DFT results

Task: estimate the r²SCAN+rVV10 result for orthorhombic YSi (111)/tetragonal HfSiS (001).
Answer: work of separation (WoS) 1.11 J m⁻², d_min (film–substrate) 2.61 Å and contact potential difference (CPD) -1.06 eV

Q: What does DFT (r2SCAN) give for a film of crystalline Mo3Ag on HfSiO4, interfacial oxygen 2 nm⁻² (remark: a learned potential made the glass; this method failed its lab check)?
A: The WF_eff is 4.471 eV.

Q: What does HSE06 with spin–orbit coupling give for the interface of Cd0.8125Mg0.1875S0.8125Te0.1875 with Mg0.4375Zn0.5625Se, (110) orientation, at the in-plane lattice constant of InP?
A: The barrier height for electrons going from the first layer to the second layer is 0.533 eV, the barrier height for holes going from the first layer to the second layer is 0.159 eV, the calculated band gap E_g of the first layer is 1.872 eV and the calculated band gap E_g of the second layer is 2.563 eV.

Task: estimate the DFT (r2SCAN) result for Ta on a ZnSe (001) substrate.
Answer: interfacial energy 0.68 J m⁻²